Calculated properties

r2SCAN meta-GGA predicts that Sc4Pd7Ge6 (Im-3m) has a quadrupole coupling size (Ge) of 19.7 MHz and a highest NQR line (Ge) of 3.29 MHz.

r2SCAN meta-GGA gives Zr2Bi (C2/m) a mean interband ε2 from 800 to 2500 nm of 24.

r2SCAN meta-GGA gives BaLaON (Pmc2_1) a mean electron mass of 0.44 electron masses.

r2SCAN shifted to the HSE06 gap gives AgIn2S3Cl (R-3m) a refractive index at 589 nm (across c) of 2.72 and a refractive index at 589 nm (along c) of 2.46.

r2SCAN meta-GGA gives PtAuF6 (P-1) a bulk modulus of 37 GPa.

r2SCAN meta-GGA predicts that Y2ScAlS6 (R3) has a field gradient Vzz (Sc) of -0.157 ×10²¹ V/m², a field gradient's asymmetry (Sc) of 0.00, a quadrupole coupling size (Sc) of 0.835 MHz, a highest NQR line (Sc) of 0.179 MHz, a field gradient Vzz (Al) of 0.07 ×10²¹ V/m² and a field gradient's asymmetry (Al) of 0.00.

r2SCAN meta-GGA predicts that ScZrZnIn (Pmmm) (remark: metallic, and in good metals electrons carry most of the heat) has a bulk over shear modulus of 1.76, a longitudinal sound speed of 4.88 km/s, a transverse sound speed of 2.77 km/s, a mean sound speed of 3.08 km/s, a Debye temperature of 336 K and a minimum lattice thermal conductivity of 0.78 W/(m K).

r2SCAN meta-GGA gives Ta3Ga7 (C2/m) a unscreened plasma energy of free electrons of 3.30 eV, a least unscreened plasma energy over polarisations of 2.93 eV, a lowest plasmon of 17.69 eV, a sunlight absorbed by an opaque piece of 42 %, a daylight through a 10 nm film of 19 % and a width of hyperbolic range of 0.00 eV.

r2SCAN+U+rVV10 gives Fr2MoOCl5 (I4mm) a mean electron mass of 14.00 electron masses.

r2SCAN+U gives Ba2Mn2PO3F7 (P21/c) a mean Bader basin volume (Ba) of 24.2 Å³, a mean Bader basin volume (Mn) of 10.0 Å³, a mean Bader basin volume (P) of 2.8 Å³, a mean Bader basin volume (O) of 15.7 Å³ and a mean Bader basin volume (F) of 15.0 Å³.

r2SCAN+U shifted to the HSE06 gap gives MgMnTeO6 (P312) a refractive index at 589 nm (across c) of 2.21 and a refractive index at 589 nm (along c) of 2.00.

r2SCAN+rVV10 gives BiAlBr6 (P-1) a bulk over shear modulus of 1.98, a longitudinal sound speed of 2.18 km/s, a transverse sound speed of 1.20 km/s, a mean sound speed of 1.33 km/s, a Debye temperature of 124 K and a minimum lattice thermal conductivity of 0.25 W/(m K).

r2SCAN+rVV10 gives La4N2Se3 (C2/c) a gap slope with pressure of -12.5 meV/GPa, a calculated gap slope with log volume of 0.83 eV, a calculated least direct gap slope with log volume of 0.95 eV and a hydrostatic bulk modulus of 66.5 GPa.

r2SCAN meta-GGA predicts that Ce7Rh3 (P6_3mc) has a magnetisation of 0.34 T and a spin polarisation at Fermi level of 40 %.

r2SCAN+rVV10 predicts that Na2TlCl3 (Pmc2_1) has a calculated band gap of 3.60 eV.

r2SCAN meta-GGA predicts that X1-Tm2SiO5 has an electron mass (at 13° from the normal to the ab plane) of 0.47 m_e, an electron mass (at 13° from a) of 0.55 m_e and an electron mass (along b) of 0.58 m_e.

r2SCAN shifted to the HSE06 gap gives Ca10(PO4)6Se (P-3) a refractive index at long wavelengths of 1.73, an electronic permittivity of 2.98, a refractive index at 589 nm of 1.75, a birefringence at long wavelengths of 0.012, a birefringence at 589 nm of 0.015 and a Abbe number of 51.

r2SCAN+rVV10 gives Na2Y2UTe6 (C2/m) an electron mass (at 2° from a) of 2.8 m_e and an electron mass (along b) of 3.6 m_e.

r2SCAN+U predicts that NaMn2AsO6 (R3) has a mean electron mass of 4.00 electron masses.

r2SCAN+rVV10 predicts that RbRhIrSb2 (I-4m2) has a nearest neighbours (Ir–Sb) of 2.58 Å, a nearest neighbours (Rh–Sb) of 2.58 Å and a nearest neighbours (Rb–Sb) of 3.67 Å.

r2SCAN+U predicts that CoFe3V2(PO4)6 (P1) has an elastic constant (C44) of 52.9 GPa, an elastic constant (C55) of 43.3 GPa, an elastic constant (C66) of 52.9 GPa, an elastic constant (C14) of 9.6 GPa, an elastic constant (C15) of -5.0 GPa and an elastic constant (C16) of 6.7 GPa.

r2SCAN meta-GGA predicts that Pr2Mo2C3 (P2_1/c) has an elastic constant (C44) of 73.1 GPa, an elastic constant (C55) of 52.5 GPa, an elastic constant (C66) of 80.2 GPa, an elastic constant (C15) of -7.3 GPa, an elastic constant (C25) of 6.1 GPa and an elastic constant (C35) of 25.8 GPa.

r2SCAN+rVV10 predicts that C14H9NOS (P2_1) has a field gradient Vzz (O) of -15.0 ×10²¹ V/m², a field gradient's asymmetry (O) of 0.11, a quadrupole coupling size (O) of 9.31 MHz, a highest NQR line (O) of 2.79 MHz, a field gradient Vzz (N) of -8.24 ×10²¹ V/m² and a field gradient's asymmetry (N) of 0.08.

r2SCAN meta-GGA predicts that Hf4Mn3Co (P2/m) has a largest spin moment within a sphere of 3.41 μB.

r2SCAN meta-GGA gives the 99Ru Mössbauer effect in AgRuF5 (C2/c) an isomer shift against Ru metal (Ru) of -0.40 mm/s, a quadrupole coupling (Ru) of 1.14 mm/s, a field gradient Vzz (Ru) of 14.7 ×10²¹ V/m² and a field gradient's asymmetry (Ru) of 0.99.

r2SCAN meta-GGA gives Ba3Pd4As4 (Pmmm) an electrons per atom (filled shells, Ba 5p) of 6.0, a band centre from the Fermi level (filled shells, Ba 5p) of -13.30 eV, an electrons per atom (filled shells, Pd 4d) of 9.4, a band centre from the Fermi level (filled shells, Pd 4d) of -2.80 eV, an electrons per atom (filled shells, As 4s) of 1.7 and a band centre from the Fermi level (filled shells, As 4s) of -10.92 eV.

r2SCAN+rVV10 gives Ca5Sb2As (Pnma) an electrons per atom (filled shells, Sb 5s) of 1.8, a band centre from the valence band top (filled shells, Sb 5s) of -9.06 eV, an electrons per atom (filled shells, Sb 5p) of 4.9, a band centre from the valence band top (filled shells, Sb 5p) of -2.15 eV, an electrons per atom (filled shells, As 4s) of 1.8 and a band centre from the valence band top (filled shells, As 4s) of -10.58 eV.

r2SCAN meta-GGA predicts that Y4GaPS2 (P2/m) has an interband ε2 (3 eV) of 7.7 and an interband ε2 (5 eV) of 6.6.

HSE06 hybrid DFT gives TlSmP2Se6 (P2_1) (remark: 4f levels left out) a calculated least direct gap of 2.35 eV, a calculated band gap with spin-orbit coupling of 2.06 eV and a calculated least direct gap with spin-orbit coupling of 2.33 eV.

r2SCAN meta-GGA gives Er2Mg2Ru (I4/mmm) a mean Bader basin volume (Er) of 18.9 Å³, a mean Bader basin volume (Mg) of 24.9 Å³ and a mean Bader basin volume (Ru) of 27.8 Å³.

r2SCAN+rVV10 gives C12H15NO4 (P-1) an elastic constant (C45) of -0.4 GPa, an elastic constant (C46) of -0.9 GPa and an elastic constant (C56) of 0.5 GPa.

r2SCAN meta-GGA predicts that Ca3Ag5 (P-62m) has a permittivity at 633 nm (ε1) of -13 and a permittivity at 633 nm (ε2) of 7.5.